First-principles data

RuCr2 (Fd-3m), neutral Va_Ru, 24-atom cell, Cr-rich
functional: DFT-r2SCAN
formation energy: 4.53 eV

chalcopyrite silver thiogallate, Ca_Ag, 1 in 8
functional: DFT-r2SCAN
unit-cell edge length a: 5.815 Å
cell length c: 10.50 Å
doped-site bond distance d_avg, averaged over the 4 nearest neighbours: 2.706 Å
ΔV/V (per-atom volumes): 3.243 %

MoHfO4 (Cmmm), neutral Va_O (next to 1 Hf and 2 Mo), 24-atom cell
functional: DFT-HSE06
net spin magnetisation per cell: 8 μB
largest on-site spin moment: 1.258 μB

CdZn3S3Se (Amm2)
functional: vdW-DF3-opt1
theoretical widest DOS gap near the Fermi level E_F: 0.907 eV
theoretical gap between the highest occupied and lowest unoccupied levels: 0.907 eV

La8Rh5Co (I-4), Ag substituting for Rh (site 1 of 2), 1 in 10
functional: r2SCAN-L
electronic density of states near the Fermi level (within about 0.4 eV): 0.644 states/eV per atom

TaNbW4Mo2 (P-4m2)
functional: SevenNet-l3i5 (machine-learned potential)
Hill shear modulus: 59.70 GPa
aggregate Young's modulus Y (VRH): 166.9 GPa
elastic modulus C11: 351.3 GPa
elastic modulus C12: 231.9 GPa
elastic modulus C13: 231.9 GPa
elastic modulus C33: 350.5 GPa

InAu12Pd3 (P4/mmm), Fe_Pd (site 1 of 2), 1 in 6
functional: DFT-r2SCAN
unit-cell edge length a: 4.111 Å
cell length c: 16.25 Å
doped-site bond distance d_avg, averaged over the 12 nearest neighbours: 2.862 Å
ΔV/V (per-atom volumes): -0.129 %

LaAcRb2S4 (P2/m), Cl_S (next to 2 Ac, 1 La and 3 Rb), 1 in 16
functional: DFT-r2SCAN
unit-cell edge length a: 7.591 Å
lattice parameter b: 4.375 Å
cell length c: 8.075 Å
doped-site bond distance d_avg, averaged over the 6 nearest neighbours: 3.266 Å
ΔV/V (per-atom volumes): -0.498 %